First-principles data

* MgHgC4N4S4 (I-4): r2SCAN (remark: doubtful: two programs disagree under PBEsol) lattice parameter c 4.430 Å